DFT results

| crystal | space group | case | functional | calculated minimum direct band gap [eV] |
|---|---|---|---|---|
| aluminum orthoniobate | P2/c, monoclinic | biaxially strained by +2% in the (100) plane, cell otherwise fixed | r2SCAN+rVV10 | 3.639 |